[r²SCAN] CaIn2SrZn2 (P-3m1) (remark: metallic, and in good metals electrons carry most of the heat): B/G ratio = 1.28, longitudinal sound velocity = 4.09 km s⁻¹, speed of sound (transverse waves) = 2.53 km s⁻¹, Debye-averaged speed of sound = 2.79 km s⁻¹, Debye characteristic temperature = 282 K, minimal lattice thermal conductivity (k_min) = 0.59 W m⁻¹ K⁻¹